{"formula": "boundary diffusion of Ni in fcc Rh along the Σ11 (113)[1-10] symmetric tilt boundary", "xc": "r2SCAN", "remark": "this method missed its lab check", "activation enthalpy of diffusion in the [1-10] direction, including any defect formation enthalpy [eV]": 2.46, "activation enthalpy of diffusion in the [33-2] direction, including any defect formation enthalpy [eV]": 3.11, "minimum activation energy over directions, referenced to bulk diffusion [eV]": -0.97, "segregation-corrected activation energy difference, Q_gb + E_seg − Q_bulk (easiest direction) [eV]": -1.06}